First-principles data

the gas-phase reaction Ru(CO)4(py) → Ru(CO)4 + pyridine, py: pyridine / PBE0-D3(BJ) / Ru-N bond distance to the departing ligand in the reactant complex 2.177 Å / total Mayer-Wiberg bond order to the leaving ligand 0.32 / relaxed force constant (1/compliance constant) of the scissile bond 145 N/m / net Bader charge on the leaving group in the reactant 0.13 e / electronic dissociation energy to unrelaxed fragments 182 kJ/mol
gas-phase reaction Ru(iPr-fmd)3 → Ru(iPr-fmd)2 + iPr-fmd, iPr-fmd: N,N'-diisopropylformamidinato / PBE0-D3(BJ) / Ru-N bond distance to the departing ligand in the reactant complex 2.092 Å / total Mayer-Wiberg bond order to the leaving ligand 0.95 / net Bader charge on the leaving group in the reactant -0.48 e / electronic dissociation energy to unrelaxed fragments 438 kJ/mol
gas-phase reaction Ru(acnac)2 → Ru(acnac) + acnac, acnac: 4-methylamino-3-penten-2-onato / PBE0-D3(BJ) / Ru-N bond distance to the departing ligand in the reactant complex 2.065 Å / Ru-O bond distance to the departing ligand in the reactant complex 2.003 Å / total Mayer-Wiberg bond order to the leaving ligand 0.95 / net Bader charge on the leaving group in the reactant -0.59 e / electronic dissociation energy to unrelaxed fragments 536 kJ/mol
gas-phase reaction Ru(guan)2 → Ru(guan) + guan, guan: N,N'-diisopropyl-2-dimethylamidoguanidinato / PBE0-D3(BJ) / Ru-N bond distance to the departing ligand in the reactant complex 2.075 Å / total Mayer-Wiberg bond order to the leaving ligand 0.96 / net Bader charge on the leaving group in the reactant -0.48 e / electronic dissociation energy to unrelaxed fragments 530 kJ/mol